First-principles data

| compound | space group | case | functional | work function [eV] |
|---|---|---|---|---|
| Pt3Te2 | #139 | ultrathin sheet, 4-layer slab | PBE+D3(BJ) | 3.76 |